- cubic NaScS2 [Fd-3m, no. 227], temperature: 300, bands: hse06, carriers: holes, doping: 19: r²SCAN's bands fitted to HSE06's (with spin-orbit coupling) HSE06 band gap of the underlying bands, including spin–orbit coupling 2.55 eV
- orthorhombic bismuth triselenide, temperature: 300, bands: hse06, carriers: electrons, doping: 19: r²SCAN's bands fitted to HSE06's (with spin-orbit coupling) HSE06 band gap of the underlying bands, including spin–orbit coupling 1.00 eV
- cubic Hf3N4 [I-43d], temperature: 300, bands: hse06, carriers: electrons, doping: 19: r²SCAN's bands fitted to HSE06's (with spin-orbit coupling) HSE06 band gap of the underlying bands, including spin–orbit coupling 1.83 eV
- Mg2GeO4 [P4122], temperature: 300, bands: hse06, carriers: electrons, doping: 19: r²SCAN's bands fitted to HSE06's (with spin-orbit coupling) HSE06 band gap of the underlying bands, including spin–orbit coupling 5.70 eV
- orthorhombic Rb2PtTe2 [Immm, no. 71], temperature: 300, bands: hse06, carriers: holes, doping: 19: r²SCAN's bands fitted to HSE06's (with spin-orbit coupling) HSE06 band gap of the underlying bands, including spin–orbit coupling 1.56 eV
- orthorhombic Rb2PtS2 [Immm, no. 71], temperature: 300, bands: hse06, carriers: holes, doping: 19: r²SCAN's bands fitted to HSE06's (with spin-orbit coupling) HSE06 band gap of the underlying bands, including spin–orbit coupling 2.39 eV
- orthorhombic Bi2Al4O9 [Pbam, no. 55], temperature: 300, bands: hse06, carriers: holes, doping: 19: r²SCAN's bands fitted to HSE06's (with spin-orbit coupling) HSE06 band gap of the underlying bands, including spin–orbit coupling 3.90 eV
- SnSe2 [R-3m], temperature: 300, bands: hse06, carriers: electrons, doping: 19: r²SCAN's bands fitted to HSE06's (with spin-orbit coupling) HSE06 band gap of the underlying bands, including spin–orbit coupling 0.78 eV
- tetragonal Sr2PtH4 [I4/mmm, no. 139], temperature: 600, bands: hse06, carriers: electrons, doping: 20: r²SCAN's bands fitted to HSE06's (with spin-orbit coupling) HSE06 band gap of the underlying bands, including spin–orbit coupling 1.24 eV
- β-TeO2 [Pbca], temperature: 300, bands: hse06, carriers: holes, doping: 19: r²SCAN's bands fitted to HSE06's (with spin-orbit coupling) HSE06 band gap of the underlying bands, including spin–orbit coupling 3.34 eV
- hexagonal NaNbO2 [P63/mmc, no. 194], temperature: 300, bands: hse06, carriers: holes, doping: 19: r²SCAN's bands fitted to HSE06's (with spin-orbit coupling) HSE06 band gap of the underlying bands, including spin–orbit coupling 2.26 eV
- monoclinic LiAsSeS [Cc, no. 9]: r²SCAN's bands fitted to HSE06's (with spin-orbit coupling) HSE06 band gap of the underlying bands, including spin–orbit coupling 1.11 eV
- tetragonal CuZn2AlS4 [I-4, no. 82], temperature: 300, bands: hse06, carriers: holes, doping: 19: r²SCAN's bands fitted to HSE06's (with spin-orbit coupling) HSE06 band gap of the underlying bands, including spin–orbit coupling 3.04 eV
- zinc-blende ZnS [F-43m, no. 216], temperature: 300, bands: hse06, carriers: holes, doping: 19: r²SCAN's bands fitted to HSE06's (with spin-orbit coupling) HSE06 band gap of the underlying bands, including spin–orbit coupling 3.26 eV
- cubic sodium thioantimonate(III) [P213, no. 198]: r²SCAN's bands fitted to HSE06's (with spin-orbit coupling) HSE06 band gap of the underlying bands, including spin–orbit coupling 3.17 eV
- monoclinic GaPN2 [P21, no. 4]: r²SCAN's bands fitted to HSE06's (with spin-orbit coupling) HSE06 band gap of the underlying bands, including spin–orbit coupling 2.90 eV